| Compound | Space group | System | Functional | Remark | Work function [eV] |
|---|---|---|---|---|---|
| NbSTe | R3m | isolated sheet, 1 layer | PBE+D3(BJ) | doubtful | 4.89 |